Computed values

HfVS4 (space group C2/m) (spins alternating (010) planes) was studied in PBE (remark: doubtful: it includes the strain energy of another functional's geometry), where its total energy referenced to the ferromagnetically initialised calculation equals 6.07 meV per V atom.